First-principles data

- SnSi4C (space group P3m1), +1.6% biaxial strain in the (0001) plane: MACE-MPA-0 (machine-learned potential) (remark: doubtful: it relaxed to a cell whose proportions differ from the given one's by over 8%) volume per atom 18.8 Å3/atom
- Sn<sub>2</sub>Cu<sub>3</sub>Ni<sub>3</sub> (space group Pmm2), (001) biaxial strain, ε = +0.5%: PBE density of states within about 0.2 eV of the Fermi energy 0.546 states/eV per atom, total energy per atom referenced to zero strain 0.301 meV per atom
- tetragonal zinc phosphide, (001) biaxial strain, ε = +1.6%: HSE06@PBE calculated band gap 0.82 eV; vs experiment: unstrained Zn3P2 (P42/nmc): band gap = 1.5 eV (300 K, direct)
- Mg<sub>4</sub>Ge<sub>2</sub>SnSiN<sub>8</sub> (space group P1): PBE a-axis lattice constant 5.233 Å, b lattice parameter 5.590 Å, cell length c 6.709 Å, volumetric mass density 4.242 g/cm^3, mean nearest-neighbour distance 1.904 Å